Calculated properties

Crystal & System & Method & Effective coordination number of zirconium & d_mean(Zr), bond length [angstrom] & Effective coordination number of oxygen & d_mean(O), bond length [angstrom] \\
\hline
polar Pca2₁ orthorhombic ZrO2 & film constrained in plane to the (111) net of the polar phase, biaxially strained by -3%, in its own energetically favored orientation & r²SCAN+rVV10 & 6.7 & 2.124 & 3.4 & 2.123 \\